{"compound": "TaMo2ReS8", "space_group": "Pmm2", "method": "r²SCAN+D3(BJ)", "d_max from S to its first coordination shell [Å]": 2.445}
{"compound": "ordered SnS1.5Se0.5", "space_group": "Pmc21", "method": "PBE+D3(BJ)", "d_max from S to its first coordination shell [Å]": 2.606}
{"compound": "Ta3WS8", "space_group": "Imm2", "system": "+1.2% biaxial strain in the (010) plane", "method": "PBE+D3(BJ)", "d_max from S to its first coordination shell [Å]": 2.477, "strain along the (010) plane normal [%]": -0.371}
{"compound": "Cd3STe2", "space_group": "Cm", "system": "+1.2% biaxial strain in the (001) plane", "method": "DFT (r2SCAN)", "d_max from S to its first coordination shell [Å]": 2.655, "strain along the (001) plane normal [%]": -1.070}